Calculated properties

crystal  symmetry  case  theory  remark  isotropic ²⁹Si hyperfine parameter A_iso [MHz]  axial component b of the ²⁹Si hyperfine tensor (A∥ = a + 2b) [MHz]
α-quartz SiO2  -  defect pair of an aluminum atom occupying a silicon lattice site and a fluorine atom occupying an oxygen lattice site, charge -1, spin 1/2, about C1 symmetry, nucleus: Si with 3 O at 1.63 to 1.65 Å, with the most spin  r²SCAN on HSE06 geometries  this charge is never the stable one; the isotropic part lacks core polarization  -1226  -50.0
4H-SiC  P6_3mc, No. 186  manganese atom occupying a silicon lattice site, 4H polytype, charge -1, spin 2, on the quasi-cubic site of Si, about Cs symmetry, nucleus: Si with 4 C at 1.83 to 1.90 Å, 3.09 Å from the atom with the most spin, mean of 2 alike, the lower in isotropic coupling's size of 2 such  DD-PBE0 on HSE06 geometries  the isotropic part lacks core polarization  -6.18  -0.56
diamond cubic Si  Fd-3m  interstitial H, charge 0, spin 1/2, about D3d symmetry, nucleus: Si with 1 H at 1.62 Å and 3 Si at 2.32 Å, with the most spin, mean of 2 alike  r²SCAN on HSE06 geometries  this charge is never the stable one; probably depends on the cell's size; the isotropic part lacks core polarization  -103  -22.6
β-Si3N4  -  iron atom occupying a silicon lattice site, charge -2, spin 2, about Cs symmetry, nucleus: Si with 4 N at 1.65 to 1.76 Å, 3.02 Å from the atom with the most spin, mean of 2 alike  r²SCAN on HSE06 geometries  the isotropic part lacks core polarization  -0.96  -0.59
Si2N2O  Cmc21  vacancy of Si, charge -1, spin 1/2, about C1 symmetry, nucleus: Si with 1 O at 1.63 Å and 3 N at 1.72 to 1.73 Å, 3.7 Å from the atom with the most spin  DD-PBE0 on HSE06 geometries  this charge is never the stable one; the isotropic part lacks core polarization  1.55  0.23